| crystal | space group | system | method | remark | net spin magnetization integrated over the cell [μ_B] | highest spin moment of any atom [μ_B] |
|---|---|---|---|---|---|---|
| CaAl2O4 | P21/m | Mn substituting for Ca, 1 in 4 | PBEsol | - | 5 | 4.326 |
| Cd2Zn4S5Se | Pm | Bi substituting for Cd (next to 4 S), 1 in 4 | LDA | doubtful | 0.152 | 0.035 |
| W4MoS6Te4 | - | Cl_S defect (site 2 of 6) in a sheet, on 1 of 18 sublattice sites | r2SCAN+D3(BJ)-ATM | doubtful: the run may have ended in a false, metastable or unconverged electronic or spin state | 0.000 | 0.000 |
| UGeO4 | I41/a, #88 | neutral Ge_U defect, 24-atom supercell | r2SCAN | - | 4 | 1.658 |
| Mg2SiO4 | P-3m1, #164 | Mo_Si defect, on 1 of 6 sublattice sites | PBEsol | - | 2 | 1.006 |
| CdHgTe2 | P3m1 | Au substituting for Hg (site 2 of 2), 1 in 8 | r2SCAN+D3(BJ) | doubtful | 0.045 | 0.006 |
| Al4CO4 | Cmc21, #36 | Pd_Al defect (site 2 of 3), on 1 of 24 sublattice sites | r2SCAN | - | 1 | 0.591 |
| MgPbSnSe3 | P3m1, #156 | Ga_Sn defect, on 1 of 4 sublattice sites | mBJ | doubtful: the moment doesn't fit the electron count, so bands are partly filled on this k-mesh | 0.889 | 0.235 |